{"compound": "Co3Re2Ta2", "space_group": "P6/mmm, No. 191", "method": "r2SCAN", "mass per unit volume [g/cm^3]": 15.70, "cohesive energy (E_coh) [eV atom⁻¹]": 6.54, "DOS at the Fermi level [per eV per atom]": 0.79}
{"compound": "C3K2O9Tl4", "space_group": "Cm, No. 8", "method": "HSE06", "calculated band-gap energy [eV]": 4.39}